Q: What does r2SCAN give for HfRh5P (space group P4/mmm)?
A: The unscreened plasma energy of the conduction electrons is 4.77 eV, the minimum unscreened ħω_p over polarizations is 4.67 eV, the lowest plasmon energy is 16.70 eV, the solar absorptance at zero transmittance is 41 %, the visible light transmittance of a 10 nm film is 21 % and the hyperbolic bandwidth is 0.00 eV.